{"formula": "PtSe (platinum selenide)", "sg": "R3m, #160", "case": "+3% (0001) biaxial strain", "xc": "DFT (r2SCAN)", "average DOS within approximately ±0.2 eV of the Fermi level [states/eV per atom]": 0.476, "strain energy [meV atom⁻¹]": 18.85, "mean biaxial stress (tension positive) [GPa]": 4.897}
{"formula": "Al4S4TeSe", "sg": "Imm2", "xc": "hybrid DFT (HSE06)", "calculated minimum vertical band gap [eV]": 3.668}
{"formula": "Co4Rh intermetallic", "sg": "I4/m, #87", "xc": "hybrid DFT (HSE06)", "formation energy from the elements [eV/atom]": -0.21}
{"formula": "Y2PdNiAl4 intermetallic", "sg": "Amm2, #38", "xc": "hybrid DFT (HSE06)", "average DOS within approximately ±0.2 eV of the Fermi level [states/eV per atom]": 0.341}
{"formula": "Se2Sr3Te", "sg": "P-3m1, #164", "xc": "B3LYP+SOC", "calculated minimum vertical band gap [eV]": 3.525}
{"formula": "Cs2MoF5 (cesium molybdenum fluoride)", "sg": "P4/mmm, #123", "case": "-0.75% (001) biaxial strain", "xc": "PET-OMat-S (machine-learned potential)", "remark": "not the ground state", "cell volume per atom [Å³/atom]": 24.3}
{"formula": "antiperovskite OPbSr3", "xc": "TM", "formation energy from the elements [eV/atom]": -1.52}
{"formula": "CdZn2Se3 (cadmium zinc selenide)", "sg": "Imm2, #44", "xc": "DFT-PBEsol", "cell volume per atom [Å³/atom]": 24.1}
{"formula": "MgPd2Cu", "sg": "Fm-3m", "xc": "WC", "average DOS within approximately ±0.2 eV of the Fermi level [states/eV per atom]": 0.185, "mean Fermi velocity ⟨vF⟩ [10⁵ m/s]": 9.367}
{"formula": "PbSiGe6", "sg": "I-4", "xc": "DFT (LDA)", "lowest optical phonon frequency at Γ (imaginary shown as negative) [1/cm]": 64.13}
{"formula": "HgSb2S4", "sg": "C2/m", "xc": "r2SCAN+D3(BJ)", "mean bond length at the Hg site for 2-fold coordination [angstrom]": 2.356}
{"formula": "CdZn4O5", "sg": "R3m", "xc": "PET-OMAD-S (machine-learned potential)", "remark": "without LO-TO splitting", "highest optical phonon frequency at Γ [1/cm]": 576}
{"formula": "CaTlAlS4 (calcium thallium aluminum sulfide)", "sg": "Cmcm, #63", "xc": "DFT (LDA)", "electron band mass [m_e]": 0.23}
{"formula": "BaCaMg2 intermetallic", "sg": "P4/mmm, #123", "case": "in the BaSrMg2 lattice", "xc": "DFT (r2SCAN)", "average DOS within approximately ±0.2 eV of the Fermi level [states/eV per atom]": 0.932, "mean Fermi velocity ⟨vF⟩ [10⁵ m/s]": 4.022}
{"formula": "Y3CuSnS7 (yttrium copper tin sulfide)", "sg": "P6_3, #173", "case": "+3% (0001) biaxial strain", "xc": "DFT (r2SCAN)", "εs": 16.7}
{"formula": "Br4I2MgTh", "sg": "C2/m, #12", "xc": "r2SCAN+D3(BJ)", "formation energy from the elements [eV/atom]": -1.86}
{"formula": "TiNb5", "sg": "Cmmm", "case": "at 7.5 GPa", "xc": "DFT (r2SCAN)", "average DOS within approximately ±0.2 eV of the Fermi level [states/eV per atom]": 1.414}
{"formula": "Y3HfZn4 intermetallic", "sg": "P4/mmm, #123", "xc": "MACE-MPA-0 (machine-learned potential)", "bulk modulus B0 [GPa]": 58}
{"formula": "S2Se4Sn2Zr", "sg": "C2/m, #12", "case": "at 0.5 GPa", "xc": "r2SCAN+D3(BJ)", "cell volume per atom [Å³/atom]": 24.8}
{"formula": "chalcopyrite AgAlS2", "case": "+2% strain applied along the [001] axis", "xc": "DFT-PBEsol", "lowest optical phonon frequency at Γ (imaginary shown as negative) [1/cm]": 36.86, "average electronic part of the relative permittivity": 6.149, "long-wavelength index of refraction (isotropic average)": 2.480, "optical anisotropy Δn (ne − no)": -0.046, "lab value": "unstrained AgAlS2 (chalcopyrite, I-42d): refractive index 2.3"}
{"formula": "NbRh2Cu", "sg": "P4/mmm", "xc": "SevenNet-0 (machine-learned potential)", "cell volume per atom [Å³/atom]": 14.7}
{"formula": "ZnN6", "sg": "C2", "xc": "DFT-PBEsol", "remark": "doubtful", "electron band mass [m_e]": 1.42}
{"formula": "CuC4N2H4Cl2", "sg": "C2/m", "xc": "rVV10", "lowest optical phonon frequency at Γ (imaginary shown as negative) [1/cm]": 91.61}
{"formula": "As2In5PSb2", "sg": "C2/m, #12", "case": "shear strain of +6.75% between the [001] and [010] directions", "xc": "DFT (r2SCAN)", "average DOS within approximately ±0.2 eV of the Fermi level [states/eV per atom]": 0.453, "strain energy [meV atom⁻¹]": 10.13, "shear stress τ [GPa]": 1.884}